DFT results

ZrMo3S8 [Pmm2], -1.2% biaxial strain in the (010) plane; GFN1-xTB (tight binding) (remark: doubtful: it relaxed to a cell whose proportions differ from the given one's by over 8%); energy relative to the unstrained cell: 2.980 meV/atom; mean in-plane stress, positive in tension: -2.181 GPa
Zn₄MgS₅ [R3m], +0.5% biaxial strain in the (0001) plane; MACE-MPA-0 (machine-learned potential); energy relative to the unstrained cell: 0.435 meV/atom; mean in-plane stress, positive in tension: 0.664 GPa
BiSbIBr₅, two-dimensional crystal, +1.5% biaxial strain in its plane; PBE; energy relative to the unstrained cell: 1.239 meV/atom; mean in-plane stress, positive in tension: 0.242 N/m
GaInSc₂O₆ [R3], +1% biaxial strain in the (11-20) plane; MACE-MPA-0 (machine-learned potential); energy relative to the unstrained cell: 1.862 meV/atom; mean in-plane stress, positive in tension: 2.500 GPa
Hf3Zr2CN4 [Immm], +1.2% biaxial strain in the (001) plane; MACE-MPA-0 (machine-learned potential); energy relative to the unstrained cell: 5.515 meV/atom; mean in-plane stress, positive in tension: 6.052 GPa
AlInCu₂S₄ [I-4], +1% biaxial strain in the (001) plane; PBE; energy relative to the unstrained cell: 0.928 meV/atom; mean in-plane stress, positive in tension: 0.762 GPa
PdSeO₄ [C2/c], +3.6% shear strain between [100] and [010]; PET-OMat-S (machine-learned potential); energy relative to the unstrained cell: 1.490 meV/atom; shear stress: 0.765 GPa
Al₂Ga₃P₅ [Cm], -1% uniaxial strain along [100]; GFN1-xTB (tight binding); energy relative to the unstrained cell: 0.798 meV/atom; uniaxial stress, positive in tension: -1.174 GPa
GeBi₂Se₂Te₂, two-dimensional crystal, +1% uniaxial strain in its plane, at right angles to a shortest lattice vector; PBE; energy relative to the unstrained cell: 0.459 meV/atom; uniaxial stress, positive in tension: 0.742 N/m
CsCl-type LiPd, +2% biaxial strain in the (001) plane, other dimensions held; PET-OMAD-S (machine-learned potential); energy relative to the unstrained cell: 5.250 meV/atom; mean in-plane stress, positive in tension: 3.146 GPa
InBiSe₃, two-dimensional crystal, +1.5% biaxial strain in its plane; MACE-MPA-0 (machine-learned potential); energy relative to the unstrained cell: 3.472 meV/atom; mean in-plane stress, positive in tension: 1.245 N/m
Hg₂SSe [P3m1], +2% uniaxial strain along [0001]; PET-OMat-S (machine-learned potential); energy relative to the unstrained cell: 2.071 meV/atom; uniaxial stress, positive in tension: 1.150 GPa